First-principles data

- Ba2YZrO6 (space group C2/m): HSE06 hybrid DFT formation energy from the elements -3.03 eV atom⁻¹
- Si5C (space group P-6m2), -2% uniaxial strain along [1-100]: r2SCAN meta-GGA average DOS within approximately ±0.4 eV of the Fermi level 0.110 states/eV per atom, energy relative to the unstrained structure 3.146 meV atom⁻¹, stress along the uniaxial loading direction (positive for tension) -3.156 GPa